Calculated properties

| Compound | Symmetry | System | Functional | Remark | Result |
|---|---|---|---|---|---|
| lanthanum rhodium platinum telluride (La₄RhPtTe₂) | P2/m | neutral antisite Rh on the Te sublattice (RhTe) (site 1 of 2), 32-atom supercell, referenced to the pure elements | PET-OMat-S (machine-learned potential) | - | formation energy 2.8 eV |
| potassium arsenide (KAs₂) | C2/m | (010) face, d_slab = 10.9 Å | r²SCAN | - | surface formation energy 0.4 J m-2 |
| Mg2Zn3Se4Te | R3m | (11-20) surface, 4.1 Å film | HSE | - | calculated energy band gap 3.4 eV |
| chromium cobalt nickel sulfide (CrCoNi₂S₄) | P4̄2m | - | PET-OMat-S (machine-learned potential) | - | excess enthalpy over a mechanical mixture of P4̄3m CrNi₃S₄ and P4̄3m CrCo₃S₄ -5.839 meV atom⁻¹ |
| BaSr2FeO5 | Immm | - | r²SCAN | - | cell length a 3.844 angstrom; unit-cell parameter b 5.934 angstrom; lattice constant c 11.66 angstrom; ρ_calc 5.599 g cm⁻³; mean distance to the closest neighbouring atom 2.177 angstrom; shortest interatomic contact 1.922 angstrom |
| AlNbO4 | I41md | Ge substituting for Al, 1 in 6 | r²SCAN | - | net spin magnetization integrated over the cell 1 μ_B; maximum site-projected spin moment 0.364 μ_B |
| MgTiFe4 | F-43m | Zn substituting for Mg, 1 in 4 | DFT-LDA | doubtful | near-Fermi-level density of states (DOS, window half-width ≈ 0.4 eV) 0.967 states/eV per atom; spin polarization P close to the Fermi level -0.75 %; net spin magnetization integrated over the cell 21.9 μ_B; maximum site-projected spin moment 1.622 μ_B |
| zirconium titanium nitride (Zr₂TiN) | P6₃/mmc | - | PET-OMat-S (machine-learned potential) | - | elastic stiffness constant C44 44.67 GPa; VRH Poisson's ratio 0.281; polycrystalline longitudinal sound velocity 5.810 km/s; aggregate shear-wave velocity VS 3.208 km/s; Debye temperature derived from elastic moduli 414.4 K |